First-principles data

Lanthanum at the hafnium position paired with copper in an interstitial position in monoclinic HfO$_{2}$ (P2$_{1}$/c) (charge -1, spin 1/2, about C1 symmetry, nucleus: Hf with 7 O at 2.03 to 2.29 Å, 4.31 Å from the atom with the most spin) was studied in HSE06 hybrid DFT (remark: hardly checked against measurements for such a metal; this charge is never the stable one; the orbital term is left out, and may be large; the isotropic part lacks core polarization), where its ¹⁷⁷Hf A-tensor eigenvalue of smallest magnitude equals 45.0 MHz, its ¹⁷⁷Hf A-tensor eigenvalue of intermediate magnitude equals 45.8 MHz and its ¹⁷⁷Hf A-tensor eigenvalue of largest magnitude equals 49.7 MHz.